The etch step (*O)SiF3 + H2O(g) → *OH + SiF3(OH)(g) (H2O breaking the last Si-O back bond; once the site has reacted with 2 HF) on SiO$_2$ (amorphous, free surface OH: 1.4 nm⁻²) (reacting Si initially has nearest neighbors F at 1.56, 1.57 and 1.58 Å and O at 1.59 Å and loses its bond to the one at 1.59 Å, 1.45 nm² cell) was studied in HSE06-D3(BJ)//r2SCAN+rVV10 (remark: one patch of a glass that a learned potential made; one site of one small amorphous model; the surface is metastable, as it has a lower form), where its lowest unoccupied level of the slab (after the step, with any gaseous product gone, relative to vacuum) equals -1.64 eV. Within r2SCAN+rVV10, the reaction C2H5* + H* → C2H6(g) (recombinative desorption) at two top atoms that face each other across a trough (Ga-C2H5 and P-H) on otherwise adsorbate-free GaP(110) (slab area 1.25 nm² per cell) (remark: its k-points omit Γ, so the gap may be too wide) is found to have a lowest unoccupied level of the slab (after the step, with any gaseous product gone, relative to vacuum) of -3.92 eV. The reaction O-AlEt2* + H2O → O-AlEt(OH)* + C2H6 (co-reactant's ligand exchange; following O-H* + AlEt3 → O-AlEt2* + C2H6; the grafted Al is bonded to two O of the surface) on hydroxylated monoclinic HfO$_2$(001), with 7.6 bridging OH per nm² (slab area 1.06 nm² per cell) was studied in HSE06-D3(BJ)//r2SCAN+rVV10, where its lowest unoccupied level of the slab (after the step, with any gaseous product gone, relative to vacuum) equals -1.88 eV. The etch step (*Ge)GeH(OH)2 + HF(g) → *GeH + GeHF(OH)2(g) (HF breaking the last Ge-Ge back bond) on Ge(111), with one H on each top Ge atom (1.25 nm² cell) was studied in HSE06-D3(BJ)//r2SCAN+rVV10 (remark: its k-points omit Γ, so the gap may be too wide), where its lowest unoccupied level of the slab (after the step, with any gaseous product gone, relative to vacuum) equals -3.05 eV.